DFT results

When BaCuS₃ [#4] (at 300 K) is calculated with r2SCAN+rVV10, the wavenumber below which vibrational modes carry 50% of the heat current is 35 cm-1 and the wavenumber below which vibrational modes carry 90% of the heat current is 77 cm-1. We ran DFT-r2SCAN on YInWO₆ [#102] and found that its powder SHG coefficient is 3.53 pm/V, its maximum SHG coefficient d for parallel pump and harmonic polarizations is 4.20 pm/V and its nonlinear optical Miller delta δ_M is 0.071 pm/V.